Calculated properties

formula & system & theory & remark & IR intensity gained per cell (single-line equivalent at equal height) [km/mol] \\
\hline
clean Si(001)-2×1 & gain peak (mostly the Si-H stretch of SiH bonded to Ge and two Si) in the infrared difference spectrum (after less before, reacting groups only, field normal to the surface, 20 cm-1 line width) of the step SiH2Cl2(g) → SiHCl2* + H* (at the two atoms of one dimer (bare Si and bare Ge)), 2.4 nm² cell & r2SCAN+rVV10 & not checked against measurements; this method's intensities are noisy on Si and Ge, and weak ones by twofold or more; the product may have lower forms & 10 \\
OH-terminated α-cristobalite SiO$_{2}$(101) with 4.9 single Si-OH groups per nm² & gain peak (mostly the symmetric C-H stretch of CH3 bonded to N) in the infrared difference spectrum (after less before, reacting groups only, field normal to the surface, 20 cm-1 line width) of the step O-H* + HfCp(NMe2)3 → O-Hf(C5H5)(NMe2)2* + HNMe2, 1.6 nm² surface cell & r2SCAN+rVV10 & not checked against measurements; the product may have lower forms & 40 \\